Simulation summary

Compound; Symmetry; System; Theory; Remark; Magnetic moment [μB per atom]
LiAgFeTe2; C2/m; at 1.5 GPa; PBEsol; not the ground state; 0.62